Computed values

am-InGaZnO4, O atom (bonded to 2 In and 2 Ga; 2.66 Å from the defect) at interstitial H (charge -1; as H on metal; nearest metals Ga at 1.8 Å, In at 2.0 Å, Ga at 2.9 Å, In at 2.9 Å and In at 3.0 Å) | LAK on r²SCAN geometries (remark: such values missed their lab check; a learned potential made the glass; usually not the lowest form at this charge) | C_Q(¹⁷O) 3.14 MHz
a-In–Ga–Zn–O with cation ratio In:Ga:Zn = 10:1:1, O atom (neighbours Ga at 1.89 Å (which has 4 O), Zn at 2.17 Å (4 O), In at 2.18 Å (5 O), In at 2.32 Å (5 O); 2.42 Å from the defect) at an O vacancy (charge +2; the missing O was bonded to 2 In, 1 Ga and 1 Zn; nearest metals Zn at 1.9 Å, In at 2.3 Å, In at 2.5 Å, Ga at 2.5 Å and Ga at 3.6 Å) | HSE06 on r²SCAN geometries (remark: such values missed their lab check; a learned potential made the glass) | C_Q(¹⁷O) -3.25 MHz | η (EFG) 0.21